DFT results

## MnTe2 [Pnnm], (100) surface, terminated by Te over Mn
r²SCAN results
electron work function: 5.3 eV

## AgAuZn2 [Fm-3m], (111) surface, ending in half a plane of Ag over Zn
r²SCAN results
electron work function: 4.2 eV

## La2Sn5 [Cmmm], (010) surface, terminated by Sn over La
r²SCAN results
electron work function: 3.3 eV

## HfVGe [I4/mmm], (103) surface, terminated by half a plane of V over Ge
r²SCAN results
electron work function: 4.2 eV

## Ti5Si2C3 MAX phase, (0001) surface, terminated by Si over Ti and C
r²SCAN results
electron work function: 5.1 eV

## K2NiF4-type Ba2RuO4 [I4/mmm], (001) surface, ending in O over Ba
r²SCAN results
electron work function: 1.8 eV

## C11b TaNi2, (101) surface, terminated by Ni over Ta
r²SCAN results
electron work function: 4.9 eV

## Ga3Al [Cmmm], (110) surface, terminated by GaAl over 2 Ga
r²SCAN results
electron work function: 4.1 eV